At the r2SCAN level, the NbB2/AlGaN2(10-10) interface shows an interfacial energy per unit area (γ_int) of 1.78 J/m².

At the r2SCAN+rVV10 level, orthorhombic perovskite LaCrO3(001) covered by cubic Si(110) shows an ideal work of separation of 2.10 J/m², a shortest interfacial contact distance of 1.72 Å and an interfacial dipole shift of 1.42 eV.

At the HSE06 + spin-orbit coupling level, Al0.75Ga0.25N/Al0.875Ga0.125N on AlN(10−10) shows a conduction band offset of the second layer with respect to the first layer of 0.188 eV, a calculated band gap of the first layer of 4.989 eV and a calculated band gap of the second layer of 5.297 eV.

According to r2SCAN, Hf3Al on amorphous ZrO2 (remark: a learned potential made the glass) has a work function Φ of the detached electrode of 3.599 eV and an ideal work of separation with unrelaxed surfaces of 4.153 J/m².

At the r2SCAN+rVV10 level, monolayer PdSe2 on In(101) shows a work of separation without relaxation of 0.635 J/m², an interfacial spacing of 2.683 Å, a contact work function of 3.942 eV and an E_vac(with sheet) − E_vac(without sheet) of 0.519 eV.

According to r2SCAN+rVV10, Fm-3m HfN(100) on F-43m AlSb(110) has a shortest interfacial contact distance of 2.94 Å and an interfacial dipole shift of -2.66 eV.

At the r2SCAN+rVV10 with HSE06 band edges level, R-3c GaF3(01-12) on Fm-3m K2Pt(111) shows a valence band offset of the film with respect to the substrate of -7.39 eV and a conduction band offset of the film with respect to the substrate of -1.45 eV.

At the r2SCAN level, MgAg on 6H-SiC(0001) shows an interfacial energy per unit area (γ_int) of 1.96 J/m².

At the dielectric-dependent PBE0 level, the 4H-SiC/a-Lu0.6La0.4O1.5 interface (remark: a learned potential made the glass) shows a calculated dielectric film band gap (Eg) of 5.307 eV.

According to r2SCAN+rVV10, cubic YIr2(111) covered by β-Ta2N(0001) has an ideal work of separation of 4.67 J/m², a shortest interfacial contact distance of 2.59 Å and a Φ(film) − Φ(substrate) of 1.38 eV.

At the r2SCAN with HSE06 band edges level, the VNi2/ZnO(10-10) interface (remark: this method failed its lab check) shows a barrier height ΦBn of -0.13 eV and a barrier height ΦBp of 2.63 eV.

At the r2SCAN+rVV10 with HSE06 band edges level, cubic CuBr(110) on top of tetragonal InGaP2(112) [zincblende (110)], lattice match 2 (remark: not checked against measurements) shows a valence band offset of the film with respect to the substrate of -0.21 eV and a conduction band offset of the film with respect to the substrate of 0.20 eV.

According to r2SCAN+rVV10 with HSE06 band edges, P42/mmc PtS(110) on P-4m2 CdZnTe2(001) [zincblende (100)] has a valence band offset of the film with respect to the substrate of -0.09 eV and a conduction band offset of the film with respect to the substrate of -0.06 eV.

At the r2SCAN+rVV10 level, Fm-3m Ni(111) on Pmc21 AlInN2(010) [wurtzite (10-10)] shows a shortest interfacial contact distance of 1.96 Å and an interfacial dipole shift of 0.74 eV.

At the r2SCAN+rVV10 level, orthorhombic MgB7(010) covered by cubic ScPd3(100) shows a shortest interfacial contact distance of 2.14 Å and an interfacial dipole shift of 1.07 eV.

According to r2SCAN+rVV10, B1 MgO(100) covered by trigonal Sb2Te(0001) has a shortest interfacial contact distance of 3.42 Å and an interfacial dipole shift of 0.11 eV.

According to r2SCAN with HSE06 band edges, the TaS2/GaN(000-1) interface (remark: this method failed its lab check) has a barrier height ΦBn of 0.27 eV and a barrier height ΦBp of 2.88 eV.

At the HSE06 level, S in place of Ge or Si at the interface of CoSi2(001) on Si0.5Ge0.5(001) (1.62×10¹⁴ per cm²) (remark: another sort of site lies lower; a nearly equal site gives another shift; a lone dopant may differ; an idealized interface; the same calculation in r2SCAN failed its lab check) shows an electron barrier change due to interface doping, ΦBn(doped) − ΦBn(clean) of 0.15 eV.

At the r2SCAN+rVV10 with HSE06 band edges level, chalcopyrite AgAlTe2(110) on top of cubic ZnTe(110) (remark: not checked against measurements) shows a valence band offset of the film with respect to the substrate of -0.01 eV and a conduction band offset of the film with respect to the substrate of -0.09 eV.

At the r2SCAN with hybrid band edges level, the 4H-SiC/a-Sr0.8In0.2O1.1 interface (remark: a learned potential made the glass; this method failed a lab check: barrier for electrons) shows an electron injection barrier of -1.054 eV.

At the r2SCAN+rVV10 with dielectric-dependent hybrid r2SCAN band edges level, tetragonal InGaP2(112) [zincblende (110)] on top of cubic AlP(110) (remark: not checked against measurements) shows a valence band offset of the film with respect to the substrate of 0.80 eV and a conduction band offset of the film with respect to the substrate of 0.15 eV.

At the r2SCAN level, CaMg on top of a-HfO2 (remark: a learned potential made the glass; this method failed a lab check: effective work function on HfO₂) shows a WF_eff of 3.295 eV.

According to r2SCAN, the GaN/a-Al0.7P0.3O1.8 interface (remark: a learned potential made the glass) has a dielectric layer mass density of 2.417 g/cm3 and an electronic contribution to the insulator's dielectric constant of 2.249.

At the r2SCAN+rVV10 level, cubic CaTe(100) covered by hexagonal MoS2(0001) shows an ideal work of separation of 0.32 J/m², a shortest interfacial contact distance of 3.49 Å and an interfacial dipole shift of 0.15 eV.

According to r2SCAN+rVV10, hexagonal WN(0001) covered by HfO2(011) [Pbca] (remark: an idealized interface; this method failed its lab check) has a frozen-ion A/C of the interface of -1.4 m²/F and a ΔEOT (frozen ions) of -0.5 Å.

At the r2SCAN level, the Sc3Si5/Si(111) interface, with interfacial Se shows an interfacial energy per unit area (γ_int) of 0.48 J/m².

According to r2SCAN+rVV10, P4132 Nb3Al2C(110) on Pm-3m ScPd3(110) has an ideal work of separation of 4.25 J/m², a shortest interfacial contact distance of 2.41 Å and a Φ(film) − Φ(substrate) of -0.55 eV.

According to HSE06 + spin-orbit coupling, In0.375Al0.625P/GaAs0.8125P0.1875 on Al0.8125Ga0.1875As(110) has a conduction band offset of the second layer with respect to the first layer of -0.060 eV, a valence band offset of the first layer with respect to the second layer of -0.729 eV, a calculated band gap of the first layer of 2.183 eV and a calculated band gap of the second layer of 1.394 eV.

According to r2SCAN+rVV10, B3 AlSb(110) on top of cubic GaSb(110) (remark: this method missed its lab check) has a conduction band offset of the film with respect to the substrate of 0.56 eV. When the interface of GaSb with AlSb is measured, the conduction band offset is 0.5 eV (in size, superlattice, photoemission).

At the r2SCAN+rVV10 with HSE06 band edges level, orthorhombic Ba5Sb4(100) on top of cubic SiC2N4(100) shows a valence band offset of the film with respect to the substrate of 2.63 eV and a conduction band offset of the film with respect to the substrate of -2.22 eV.

At the r2SCAN+rVV10 level, Fm-3m Pt(100) on Pnnm In4Te3(010) (remark: this method failed a lab check: work of separation) shows an ideal work of separation of 2.42 J/m².

According to r2SCAN+rVV10, B-terminated NbB2(0001) (aluminium diboride structure) with a Tl(0001) overlayer has an ideal work of separation of 1.47 J/m², a Wad (capped at 2γ_metal) of 0.94 J/m², a Young's contact angle of 0 deg and an interfacial separation of 2.56 Å.